Cd4Sn4O11 (space group P1) | r²SCAN | ΔE$_{f}$ -1.51 eV atom⁻¹
GaLa$_{6}$Si$_{2}$ (space group Immm, orthorhombic) | r²SCAN+rVV10 | bulk modulus 44 GPa
NbZrGe (space group I4/mmm, tetragonal) | r²SCAN | magnetization M 0.00 μB/atom
CaCN$_{2}$ (space group R$\bar{3}$m, rhombohedral) | HSE | HSE06 minimum same-k energy spacing from the lowest conduction band to the next near the conduction band minimum (up to 5 eV) 2.70 eV
Fe$_{4}$DyBaO$_{7}$ (space group P1, triclinic), C interstitial | r²SCAN+U (remark: 4f moments left out) | binding energy of a single interstitial C atom -3.08 eV | change in cell volume induced by one extra carbon atom 20.8 Å3 | total magnetic moment of the cell with one extra C atom relative to the pristine cell -2 μ_B
(110)-oriented Pd$_{2}$CaSi surface (space group Pnma, orthorhombic) | r²SCAN | electron work function 3.64 eV
Sc5SiS4 (space group I4/m) | GGA-PBEsol | shear modulus G 62 GPa | Young's modulus (Y) 155 GPa
Ag2CuPO4 (space group P1) | r²SCAN | density ρ 6.10 g/cm^3 | energy above the lowest-energy combination of other phases 67 meV atom⁻¹ | atomization energy per atom 4.30 eV atom⁻¹
NiMg$_{6}$O$_{8}$ (space group Fm$\bar{3}$m, cubic), substitutional Li on the Mg site | r²SCAN, against HSE06's band edges | deepest defect energy level (above the VBM or below the CBM, whichever is closer) 1.26 eV | acceptor ionization energy 1.26 eV | classical barrier for nonradiative carrier capture 0.64 eV | acceptor-related emission peak energy 1.29 eV
ZrOSe (space group P2$_{1}$3, cubic) | HSE | theoretical band gap E$_{g}$ 2.95 eV
ZnMg$_{4}$Se$_{5}$ (space group Cmc2$_{1}$, orthorhombic) | r²SCAN | ΔE$_{f}$ -1.34 eV atom⁻¹
Co$_{10}$Mn$_{4}$CrSi$_{5}$ (space group R$\bar{3}$m, rhombohedral) | r²SCAN | density ρ 7.64 g/cm^3 | energy above the lowest-energy combination of other phases 0 meV atom⁻¹ | atomization energy per atom 4.81 eV atom⁻¹ | density of states at the Fermi level 0.27 per eV per atom